r²SCAN run on MoSSe, nanosheet, under an in-plane biaxial strain of +1.5% finished: E(ε) − E(0) = 6.281 meV per atom, mean normal membrane stress (tension positive) = 2.263 N/m
MACE-MPA-0 (machine-learned potential) run on Sc₂CO (R3̄m), +0.8% equibiaxial strain in (0001) finished: E(ε) − E(0) = 2.061 meV per atom, average in-plane stress (tensile positive) = 3.382 GPa
PET-OMAD-S+D3(BJ) (machine-learned potential) run on CaMgNH (I41md), +1.5% biaxial strain in the (100) plane finished: E(ε) − E(0) = 2.591 meV per atom, average in-plane stress (tensile positive) = 2.126 GPa
PET-MAD-S 1.6 (machine-learned potential) run on W₂MoO₉ (Cmmm), under uniaxial strain of +2% in the [010] direction finished: E(ε) − E(0) = 6.075 meV per atom, σ_uniaxial (tensile > 0) = 6.454 GPa
EAM (force field) run on PdAu (R3̄m), +2.25% equibiaxial strain in (101̄0) finished: E(ε) − E(0) = 8.106 meV per atom, average in-plane stress (tensile positive) = 3.534 GPa
Stillinger-Weber (force field) run on Zn₃S₂Se (C222), under uniaxial strain of -1.2% in the [010] direction (remark: doubtful: it relaxed to a cell whose proportions differ from the given one's by over 8%) finished: E(ε) − E(0) = 0.373 meV per atom, σ_uniaxial (tensile > 0) = -0.551 GPa
GGA-PBEsol run on paraelectric LiNbO₃ (R3̄c), under uniaxial strain of +1% in the [11̄00] direction finished: E(ε) − E(0) = 0.636 meV per atom, σ_uniaxial (tensile > 0) = 2.245 GPa
DFT-LDA run on GeSiCSn (Pmn21), -1% uniaxial strain along [001] finished: E(ε) − E(0) = 0.751 meV per atom, σ_uniaxial (tensile > 0) = -1.362 GPa
DFT-LDA run on MoSTe (R3m), +1.5% equibiaxial strain in (0001) finished: E(ε) − E(0) = 6.204 meV per atom, average in-plane stress (tensile positive) = 3.180 GPa
MACE-MPA-0 (machine-learned potential) run on PdAuAgIn (F4̄3m), -0.75% equibiaxial strain in (111) finished: E(ε) − E(0) = 1.162 meV per atom, average in-plane stress (tensile positive) = -1.389 GPa
MACE-MPA-0 (machine-learned potential) run on YMn₂Ge₂C (P4/mmm), shear strain of +0.75% between the [100] and [001] directions finished: E(ε) − E(0) = 0.162 meV per atom, shearing stress (τ) = 0.488 GPa
MACE-MPA-0 (machine-learned potential) run on PtCrO₂ (C2/m), under uniaxial strain of +1.2% in the [001] direction (remark: doubtful) finished: E(ε) − E(0) = 1.576 meV per atom, σ_uniaxial (tensile > 0) = 3.798 GPa
PET-OMAD-S (machine-learned potential) run on In₂Al₃P₂As₃ (Cm), under uniaxial strain of +0.8% in the [001] direction finished: E(ε) − E(0) = 0.470 meV per atom, σ_uniaxial (tensile > 0) = 0.821 GPa
r²SCAN+D3(BJ) run on CdI2-type MgI₂, -1.6% equibiaxial strain in (0001) finished: E(ε) − E(0) = 3.538 meV per atom, average in-plane stress (tensile positive) = -1.059 GPa
r²SCAN run on WTi₃Si₂Ge₂ (Pm), -2.4% equibiaxial strain in (001) finished: E(ε) − E(0) = 13.46 meV per atom, average in-plane stress (tensile positive) = -5.910 GPa
Stillinger-Weber (force field) run on wurtzite CdTe, +1.6% equibiaxial strain in (0001) finished: E(ε) − E(0) = 3.180 meV per atom, average in-plane stress (tensile positive) = 0.895 GPa